Computed values

r2SCAN meta-GGA gives Ti2C in Pnma a unit-cell edge length a of 10.12 Å, a unit-cell edge length b of 3.131 Å, a unit-cell parameter c of 5.016 Å, a D_calc of 4.504 g/cm^3, an average nearest-neighbor distance of 2.101 Å and a minimum atomic pair distance r_min of 2.099 Å.
r²SCAN+rVV10 gives VSnS2Se2 in P-3m1 a unit-cell edge length a of 3.555 Å and a unit-cell parameter c of 12.05 Å.
r2SCAN meta-GGA predicts that vanadium at the W position (site 3 of 3) in Ti5W3C4 in R3m (1-in-12 replacement) has a unit-cell edge length a of 3.030 Å, a unit-cell parameter c of 57.82 Å, a mean dopant-site bond length (CN = 3) of 2.035 Å and a per-atom volume change ΔV/V0 of -0.262 %.
r²SCAN+D3(BJ) gives V2TiMoS8 in Pmm2 a unit-cell edge length a of 3.202 Å, a unit-cell edge length b of 11.96 Å and a unit-cell parameter c of 5.579 Å.
r2SCAN meta-GGA gives Ni substituting for Ir in Nb2Ir2GaBi in Fdd2 (1 in 8) a unit-cell edge length a of 8.700 Å, a unit-cell edge length b of 8.701 Å, a unit-cell parameter c of 12.25 Å, a mean dopant-site bond length (CN = 8) of 2.615 Å and a per-atom volume change ΔV/V0 of -1.189 %.
r2SCAN meta-GGA gives P substituting for O (site 1 of 4) in CaGa4O7 in C2/c (1 in 14) a unit-cell edge length a of 13.82 Å, a unit-cell edge length b of 9.370 Å, a unit-cell parameter c of 5.514 Å, a mean dopant-site bond length (CN = 2) of 2.236 Å and a per-atom volume change ΔV/V0 of 6.539 %.
HSE06 hybrid DFT gives Au at the Sc position (site 2 of 3) in B-type Sc2O3 in C2/m (1-in-12 replacement) a unit-cell edge length a of 13.40 Å, a unit-cell edge length b of 3.204 Å, a unit-cell parameter c of 8.007 Å and a per-atom volume change ΔV/V0 of 2.254 %.
r2SCAN meta-GGA predicts that Hg substituting for In (site 1 of 2) in CuIn2Se3Cl in P1 (1 in 10) has a unit-cell edge length a of 5.719 Å, a unit-cell edge length b of 5.838 Å, a unit-cell parameter c of 6.968 Å, a mean dopant-site bond length (CN = 4) of 2.732 Å and a per-atom volume change ΔV/V0 of -0.816 %.
rVV10 predicts that Cl at the S position (site 2 of 3) in Mo3VS6Se2 in P-6m2 (1-in-18 replacement) has a unit-cell edge length a of 3.253 Å, a unit-cell parameter c of 25.02 Å, a mean dopant-site bond length (CN = 3) of 2.560 Å and a per-atom volume change ΔV/V0 of 0.057 %.
r2SCAN meta-GGA gives Al at the In position (4-fold site) in Ba2In2O5 in Ima2 (1-in-8 replacement) a unit-cell edge length a of 16.37 Å, a unit-cell edge length b of 6.155 Å, a unit-cell parameter c of 5.981 Å, a mean dopant-site bond length (CN = 4) of 1.794 Å and a per-atom volume change ΔV/V0 of -1.987 %.
HSE06 hybrid DFT predicts that Rh at the vanadium position in gurimite (Ba3V2O8) (1-in-4 replacement) has a unit-cell edge length a of 5.829 Å, a unit-cell parameter c of 21.27 Å, a mean dopant-site bond length (CN = 4) of 1.815 Å and a per-atom volume change ΔV/V0 of 1.081 %.
r2SCAN meta-GGA gives Pb at the In position (site 2 of 2) in KScIn2Br6 in R3 (1-in-6 replacement) a unit-cell edge length a of 7.904 Å, a unit-cell parameter c of 19.97 Å, a mean dopant-site bond length (CN = 6) of 3.093 Å and a per-atom volume change ΔV/V0 of 0.682 %.
r2SCAN meta-GGA gives Ge at the P position in Ga3Al3N4P2 in P-4m2 (1-in-8 replacement) a unit-cell edge length a of 3.393 Å, a unit-cell parameter c of 14.17 Å, a mean dopant-site bond length (CN = 4) of 2.358 Å and a per-atom volume change ΔV/V0 of 0.519 %.
HSE06 hybrid DFT gives Te substituting for I (site 2 of 2) in K2NaYI6 in R3 (1 in 18) a unit-cell edge length a of 8.457 Å, a unit-cell parameter c of 21.57 Å, a mean dopant-site bond length (CN = 4) of 3.392 Å and a per-atom volume change ΔV/V0 of 0.335 %.
HSE06 hybrid DFT gives BaScCuSe3 in P21/m a unit-cell edge length a of 8.492 Å, a unit-cell edge length b of 4.056 Å, a unit-cell parameter c of 9.151 Å, a D_calc of 5.324 g/cm^3, an average nearest-neighbor distance of 2.685 Å and an angle β between the conventional lattice vectors a and c of 107.2 °.
r2SCAN meta-GGA gives Cu2GeS2Se in Imm2 a unit-cell edge length a of 3.830 Å, a unit-cell edge length b of 11.26 Å, a unit-cell parameter c of 5.378 Å, a D_calc of 4.907 g/cm^3, an average nearest-neighbor distance of 2.280 Å and a minimum atomic pair distance r_min of 2.225 Å.